First-principles data

Bi2ScBa7O2 (I4/mmm); r²SCAN; cell volume per atom 38 A^3/atom
InHf3 (P63/mmc); MACE-MPA-0 (machine-learned potential); elastic stiffness constant C44 51.53 GPa; Poisson's ratio (Voigt–Reuss–Hill average) 0.325; polycrystalline longitudinal sound velocity 3.727 km s⁻¹; transverse sound velocity vt of the polycrystalline aggregate 1.898 km s⁻¹; Debye temperature ΘD from the average sound velocity 226.2 K
Pd5PbAs (P4/mmm), -1.6% biaxial strain in the (001) plane; PBEsol; average in-plane stress (tensile positive) -3.700 GPa
IrCuAg2Co2 (C2/m); optPBE-vdW; magnetization M 0.7 μB/atom